| compound | symmetry | case | experiment | method | remark | result |
|---|---|---|---|---|---|---|
| cubic Ir2 O1 Ti4 (100) | Fd-3m | - | - | DFT-r2SCAN | - | work function Φ 3.7 eV |
| rhombohedral C6 Nb7 | R-3m | - | - | DFT-r2SCAN | - | formation energy from the elements -0.6 eV atom⁻¹ |
| TlSbO2 | C2/c | - | - | r2SCAN+rVV10 | - | density 7.47 g/cm³; E_coh per atom 3.93 eV atom⁻¹ |
| orthorhombic B1 Mn1 Ta1 | Pnma | - | - | DFT-r2SCAN | - | bulk modulus B0 242 GPa |
| Nd2Ir2O7 | Fd-3m | - | - | DFT-r2SCAN | 4f moments left out | net magnetization per magnetic atom after relaxation of the spin directions 1.00 Bohr magnetons; magnetization allowing for noncollinear spins 0.17 T |
| trigonal As1 Se2 Tl1 Zr2 | P-3m1 | - | - | r2SCAN+rVV10 | - | surface energy weighted by Wulff facet area fractions 0.54 J/m^2; fraction of the Wulff shape covered by the predominant {hkl} family 43 %; ECS flatness 1.86; Wulff shape elongation 1; particle sphericity from the Wulff construction 0.83; nanoparticle formation energy (size 5 nm) -1.129 eV atom⁻¹ |
| monoclinic Mg2 O16 Sn2 Te1 Zn7 | C2 | - | - | DFT-HSE06 | - | calculated band gap Eg 3.3 eV |
| orthorhombic Al8 Ba3 Ca1 | Pmma | - | - | DFT-r2SCAN | - | density 3.54 g/cm³; signed distance to the hull of all other phases (positive above) 28 meV per atom; E_coh per atom 3.36 eV atom⁻¹; density of states at the Fermi energy 0.13 per eV per atom |
| monoclinic Mo1 O6 W1 | P2_1/m | - | - | r2SCAN+rVV10 | - | shear modulus of elasticity 55 GPa; elastic modulus 130 GPa |
| orthorhombic Cs1 Cu2 S4 V1 | Ama2 | - | - | an optimally tuned hybrid with spin-orbit coupling | - | calculated band gap Eg 2.5 eV |
| tetragonal Li3 O4 V1 (213) | I-42m | - | - | DFT-r2SCAN | may be polar | surface formation energy 1.0 J/m^2 |
| monoclinic Fe1 Li3 O6 Zn2 | C2/m | - | - | r2SCAN+U | - | calculated band gap Eg 0.9 eV |
| trigonal Ge2 Mg1 Se2 Si6 | P-3m1 | - | - | DFT-HSE06 | - | calculated smallest direct gap 1.62 eV |
| Ir6ZnGa2Al3 | Immm | - | - | DFT-r2SCAN | - | formation energy from the elements -0.7 eV atom⁻¹ |
| hexagonal B2 Hf4 Te1 | P6_3/mmc | - | - | DFT-r2SCAN | - | largest atom-resolved magnetic moment 0.08 Bohr magnetons; spontaneous magnetization 0.00 T; abs(P(EF)) 0.00 % |
| tetragonal Ge1 Nb2 O10 Rb2 Sr2 | I4mm | - | - | DFT-r2SCAN | - | V/N 14 A^3/atom |
| cubic Lu1 Ni1 | Pm-3m | - | - | DFT-r2SCAN | - | density 11.07 g/cm³; signed distance to the hull of all other phases (positive above) 33 meV per atom; E_coh per atom 4.91 eV atom⁻¹; density of states at the Fermi energy 0.61 per eV per atom |
| tetragonal Co4 Ge3 Mg3 Sn1 Zn1 (001) | P4/nmm | slab: large | - | DFT-r2SCAN | - | C adsorption energy (r2SCAN) 4.22 eV; adsorption energy of CH3 calculated with the r²SCAN functional 0.58 eV; atomic carbon adsorption energy minus CH3 adsorption energy from the r²SCAN meta-GGA 3.64 eV |
| GeMoSi2Te3O2F16 | C2 | - | - | r2SCAN+D4 | - | density 4.23 g/cm³; signed distance to the hull of all other phases (positive above) 45 meV per atom |
| tetragonal Au1 In1 S16 Zn14 | I-42m | - | - | r2SCANh | - | V/N 20 A^3/atom |
| orthorhombic Ga2 O1 Sr1 Zr2 | Pmmn | - | - | DFT-r2SCAN | - | surface energy of the most stable facet and termination 0.34 J/m^2; work function Φ for the most stable facet and termination 3.00 eV |
| K12(AsO5)(AsO4)3 | P1 | - | - | r2SCAN+rVV10 | - | density 3.04 g/cm³; signed distance to the hull of all other phases (positive above) 40 meV per atom; E_coh per atom 4.00 eV atom⁻¹ |
| Lu2W3O12 | Pbcn | - | - | DFT-r2SCAN | - | formation energy from the elements -2.8 eV atom⁻¹ |
| SmCo2RuB2 | Cmmm | (201) surface | - | RPBE | - | ΔE_ads of undissociated N2 at the RPBE level -1.01 eV |
| orthorhombic Be2 O3 Zn1 | Cmc2_1 | - | - | DFT-r2SCAN | - | electronic part of the relative permittivity at the r²SCAN level 3.36 |
| t-ZrO2 | - | - | band gap 5.8 eV (tetragonal); ZrO2 (tetragonal, P42/nmc): smallest direct gap 5.87 eV (film, nanostructure, 5 nm layers in Al2O3 nanolaminate, Al2O3 absorption subtracted, optical transmission and reflection) | DFT-HSE06 | - | calculated smallest direct gap 5.80 eV; calculated energy gap including spin-orbit interaction 5.71 eV |
| monoclinic Hf2 N6 Sr5 | C2/m | - | - | DFT-r2SCAN | - | formation energy from the elements -1.0 eV atom⁻¹ |
| monoclinic N1 Nd5 Se4 | C2/m | - | - | DFT-PBEsol | - | bulk modulus B0 86 GPa |
| rhombohedral F6 Sb1 Tl1 | R-3 | - | - | r2SCAN+rVV10 | - | formation energy from the elements -2.5 eV atom⁻¹ |
| cubic La4 Li1 Ni1 (211) | F-43m | NSP calculation | - | DFT-r2SCAN | perhaps lowered by a distortion | surface formation energy 0.8 J/m^2 |
| monoclinic Cr1 Cu1 Mn2 O6 | C2/m | - | - | r2SCAN+U | the magnetic order is undecided | largest atom-resolved magnetic moment 2.77 Bohr magnetons; spontaneous magnetization 0.85 T; magnetic energy difference ΔE = E_other − EFM (lowest-energy other order) 1 meV per magnetic atom |
| tetragonal Al1 Ga4 Ir6 Zn1 | P4mm | - | - | DFT-r2SCAN | - | net magnetic moment μ 0.0 Bohr magnetons per atom |